| formula | system | theory | remark | result |
|---|---|---|---|---|
| m-Hf$_{0.5}$Zr$_{0.5}$O$_2$ (111) slab in vacuum (P21/c, 5 cation layers) | alternating Hf/Zr planes, under -1.5% in-plane biaxial strain, no adsorbates | r2SCAN+rVV10 | not checked against measurements; the k-mesh can miss a band edge | bulk-referenced EA on the higher-vacuum-level side of the slab 3.03 eV; electron affinity from the bulk CBM at the surface with the lower vacuum level 3.00 eV |
| free-standing (101) slab of polar orthorhombic (Pca21) HfO$_2$ with 8 cation layers | polar axis c, in-plane lattice relaxed, with areas as cut, with 1 × (OH⁻ added on the positive face and H⁺ added on the negative face) per 36 Å² cell | HSE06 on r2SCAN+rVV10 geometries | not checked against measurements; sensitive to the arrangement of H; the k-mesh can miss a band edge | electron affinity (EA) based on the bulk conduction band edge, on the face with positive polarisation charge 0.95 eV; bulk-referenced electron affinity (negative polarization face) 0.87 eV |
| m-ZrO$_2$ (110) slab in vacuum (P21/c, 8 cation layers) | NH$_3$ coverage of 3 per 39 Å² on each side | r2SCAN+rVV10 | not checked against measurements; some molecules are loosely bound and turn easily; sensitive to the arrangement of H; the k-mesh can miss a band edge | E$_{vac}$ − E$_{CBM}$(bulk) averaged over both faces 1.40 eV |